DFT results

Crystal & Case & Functional & Remark & BDE at 0 K [eV] \\
\hline
gas-phase dissociation AlCl3(NCMe) → AlCl3 + MeCN & NCMe: acetonitrile & r²SCAN-D4//ωB97X-D3(BJ) & not checked against measurements & 1.28 \\